Computed values

| crystal | symmetry | case | functional | remark | result |
|---|---|---|---|---|---|
| diamond cubic Si | Fd-3m | interstitial Re, charge 0, spin 1/2, about D2 symmetry, nucleus: Si with 4 Si at 2.36 Å, 6.08 Å from the atom with the most spin, mean of 8 alike | hybrid DFT (HSE06) | sensitive to the k-mesh | net spin on the atom (in its Voronoi cell) 0.005 electrons; net s spin on the atom (in its PAW sphere) 0.001 electrons; net p spin on the atom (in its PAW sphere) 0.001 electrons |
| underdense amorphous InGaZnO4 of density 5.24 g/cm³ | - | Zn atom (with a share of the trapped electrons; neighbours O at 2.00, 2.07 and 2.14 Å; nearest metal Ga at 2.55 Å; 1.75 Å from the defect) at an O vacancy (charge 0; the missing O was bonded to 1 Ga and 2 Zn; nearest metals Ga at 1.6 Å, Zn at 1.7 Å, Zn at 2.1 Å, Zn at 2.9 Å and Ga at 3.0 Å) | DFT (r2SCAN) | such values missed their lab check; a learned potential made the glass; includes a lasting rearrangement of the glass | quadrupole coupling C_Q of ⁶⁷Zn 19.8 MHz; field-gradient asymmetry η 0.70 |
| 4H-silicon carbide | P63mc, #186 | Ti atom occupying a Si lattice site paired with a C vacancy, on the hexagonal site of C and the quasi-cubic site of Si, net spin 1 μB at charge +1 and 0 μB at charge 0 | DD-r²SCAN | the spin is unsure | transition level above valence band (+1/0) 1.53 eV; transition level below conduction band (+1/0) 1.97 eV |
| Zn/Hf co-doped zinc-blende GaN (4.17% Zn and 4.17% Hf, as fractions of cation sites) | - | stress-free, one quasi-random Ga44Zn2Hf2N48 cell | r²SCAN+rVV10 | - | effective coordination number of Ga 4.0; mean bond length of Ga 1.946 Å; effective coordination number of Hf 4.0; mean bond length of Hf 2.034 Å; effective coordination number of Zn 4.0; mean bond length of Zn 2.017 Å |
| a-SiO2 with 4.1 surface OH sites per nm² | - | band of the symmetric N-C stretch of CH3 bonded to N (mixed with the rock of CH3 bonded to N; one mode per cell) at the reacting site after the step O-H* + O-Hf(C5H5)(NMe2)2* → (O)2Hf(C5H5)(NMe2)* + HNMe2 (earlier: HfCp(NMe2)3 binds at O-H and loses NMe2 as HNMe2), 1.5 nm² cell | rev-vdW-DF2 | such values missed their lab check in r2SCAN+rVV10; one small patch, and a learned potential made the glass; the product may have lower forms | harmonic wavenumber 904 cm-1 |
| conversion of adsorbed MoF6 and adsorbed silicon into adsorbed MoF5 and adsorbed SiF on Mo(321) | - | - | harmonic transition-state theory on optB88-vdW//rev-vdW-DF2 | the same calculation in rev-vdW-DF2 missed its lab check on barriers; only an estimate, as no saddle converged; a reactant or product has no intact minimum | log10 of the backward rate constant in s⁻¹ (300 °C, per site at unit coverages) -11.8 |
| AlBrI(ads) → AlI(ads) + Br(ads) on Al-terminated γ-TiAl(110) | - | - | rev-vdW-DF2 | this method puts whole depositions too far uphill | reaction energy (each species adsorbed separately) 0.22 eV |
| Si(nPr)(OMe)3 adsorbed on Ru(0001), with a full layer of H in fcc hollows | - | coverage 0.63 per nm², intact | r²SCAN+rVV10 | - | net Bader charge on the adsorbate -0.02 e; work function change on adsorption -0.46 eV |
| amorphous Al2O3 with 7.2 OH per nm² | - | reaction [C4H9O3P]H* + Hf(NMe2)4 → [C4H9O3P]Hf(NMe2)3* + HNMe2 (Hf(NMe2)4 = tetrakis(dimethylamido)hafnium) at a full inhibitor layer of butylphosphonic acid (bound by BuPO3H2 + OH* → PC4H10O3* + H2O; 5.4 per nm²), 1.11 nm² cell | optB88-vdW//r²SCAN+rVV10 | not checked against measurements; one patch of a glass that a learned potential made; the reference layer relaxed to a lower form; the slab has a lower form; the top may be a constrained point on the way into the layer | transition-state energy (relative to the separated reactants) -0.03 eV |
| (CH3)3CNH2_ads → (CH3)3CNH_ads + H_ads on silicon-terminated Mo5Si3(110) | - | - | optB88-vdW//rev-vdW-DF2 | not checked against measurements | reaction energy (each species adsorbed separately) -0.88 eV |
| surface V_Al on RhAl(110) (CsCl prototype, Al/Rh termination) | - | ideal cut | RPBE + transition-state theory with r²SCAN vibrations | the same calculation in r2SCAN missed its lab check on pure metals' adatoms; a lower path may exist | log10 of the defect's own diffusion coefficient in cm²/s at 300 °C (across [001]) -19.5; log10 of the surface mass-transport diffusivity δD in cm³/s at 100 °C (across [001], stoichiometric crystal) -57.9; log10 of the surface mass-transport diffusivity δD in cm³/s at 300 °C (across [001], stoichiometric crystal) -40.8; log10 of the surface mass-transport diffusivity δD in cm³/s at 400 °C (across [001], stoichiometric crystal) -36.1 |
| surface step Co(CO)(ads) → Co(ads) + CO(ads) on CoAl(110) with mixed Al/Co termination | - | - | r²SCAN+rVV10//rev-vdW-DF2 | the same calculation in rev-vdW-DF2 missed its lab check; the energy of spin polarization is rev-vdW-DF2's; the program warned about an electronic state; the slab's lower magnetic state isn't used | activation barrier from the adsorbed reactant 0.07 eV |